AM05 run on InZr2C MAX phase finished: DOS within ~0.2 eV of EF = 0.285 states/eV per atom
vdW-DF-cx run on AgZnLa2Ge2 (P-6m2) finished: DOS within ~0.2 eV of EF = 0.875 states/eV per atom
r²SCAN run on Pd5TiSb (P4/mmm) finished: DOS within ~0.2 eV of EF = 0.469 states/eV per atom
r²SCAN run on InAgZr2 (Cmmm) finished: DOS within ~0.2 eV of EF = 0.840 states/eV per atom, Fermi velocity averaged over the Fermi surface = 4.551 10⁵ m/s, Drude ħω_p (rms average over x, y and z) = 5.321 eV, mean ρ0 × λ over crystal directions = 9.599 10⁻¹⁶ Ω m²
HSE run on PtAgCaGe2 (I-4m2) finished: DOS within ~0.2 eV of EF = 0.356 states/eV per atom
GGA-PBEsol run on SnCoLa3 (Pm-3m) finished: DOS within ~0.2 eV of EF = 0.764 states/eV per atom
MGGAC run on PdNiGe (P4/nmm), +1.5% biaxial strain in the (110) plane finished: DOS within ~0.2 eV of EF = 0.176 states/eV per atom
LDA run on SnCuNi2 (I-4m2) finished: DOS within ~0.2 eV of EF = 0.561 states/eV per atom, Fermi velocity averaged over the Fermi surface = 5.590 10⁵ m/s
BLYP run on VFe (Pm-3m) (remark: doubtful) finished: DOS within ~0.2 eV of EF = 1.171 states/eV per atom, Fermi velocity averaged over the Fermi surface = 3.127 10⁵ m/s, spin polarization ratio near the Fermi energy = 51.32 %, maximum site-projected spin moment = 1.436 μB [measured: ordered moment 0.91 μB (for Fe, ordered alloy, average Fe moment)]
HSE run on CuLaSi (P63/mmc) finished: DOS within ~0.2 eV of EF = 0.191 states/eV per atom
HSE03 run on La3Zn2Ge (P4/mmm) finished: DOS within ~0.2 eV of EF = 0.885 states/eV per atom
WC run on L12 AgPt3, +0.8% uniaxial strain along [001] (remark: doubtful) finished: DOS within ~0.2 eV of EF = 0.944 states/eV per atom
r²SCAN run on PtAg5 (Pmmm) finished: DOS within ~0.2 eV of EF = 0.273 states/eV per atom
r²SCAN run on CuSiAsTe (R3m) finished: DOS within ~0.2 eV of EF = 0.248 states/eV per atom, Fermi velocity averaged over the Fermi surface = 3.951 10⁵ m/s
r²SCAN run on GaPd2Zr (P63/mmc) finished: DOS within ~0.2 eV of EF = 0.575 states/eV per atom
r²SCAN run on Au3Ge (Pm-3m) finished: DOS within ~0.2 eV of EF = 0.279 states/eV per atom
HSE12s run on AlCu2Sr2 (Immm), on the lattice of Sr2Zn2Al finished: DOS within ~0.2 eV of EF = 0.506 states/eV per atom
LDA run on Ga2Co2LaB (P4/mmm), +3.38% shear strain between [100] and [001] finished: DOS within ~0.2 eV of EF = 0.693 states/eV per atom, spin polarization ratio near the Fermi energy = 7.65 %, maximum site-projected spin moment = 0.602 μB
GGA-PBEsol run on AgNb5 (Cmmm) finished: DOS within ~0.2 eV of EF = 0.951 states/eV per atom, G_VRH = 60.29 GPa, Young's modulus (Voigt–Reuss–Hill average) = 162.5 GPa, Poisson's ratio (Voigt–Reuss–Hill average) = 0.348, longitudinal sound velocity vl (polycrystalline) = 5.319 km/s, transverse acoustic velocity vT in polycrystalline form = 2.571 km/s
GGA-PBEsol run on Cu4PtIr3 (P4/mmm), on the lattice of Ir3PtAl4 finished: DOS within ~0.2 eV of EF = 1.625 states/eV per atom
r²SCAN run on ZnAgAu2 (P4/mmm) finished: DOS within ~0.2 eV of EF = 0.264 states/eV per atom
HISS run on ZnAgNi2 (Fm-3m), at 16 GPa finished: DOS within ~0.2 eV of EF = 0.138 states/eV per atom
r²SCAN run on Li3PdIr2 (Cmmm) finished: DOS within ~0.2 eV of EF = 0.764 states/eV per atom
LDA run on Rh2CuAl (P4/mmm) finished: DOS within ~0.2 eV of EF = 0.974 states/eV per atom, Fermi velocity averaged over the Fermi surface = 2.812 10⁵ m/s